DFT results

r²SCAN predicts that CeNi2Sb2 in P4/nmm, #129 has a magnetic moment per atom of 0.00 μB per atom.
r²SCAN predicts that Sc2HfIn in P2_1/m, #11 has a magnetic moment per atom of 0.27 μB per atom.